DFT results

Si: silicon with 4 Si added, in charge state +2, structure 03b74a by PBEsol -> energy from the start -0.32 eV
HfO2: monoclinic HfO2 with 2 C and 1 N added, and 1 O removed, in charge state +1, structure ffea0c by PBEsol -> energy from the start -1.74 eV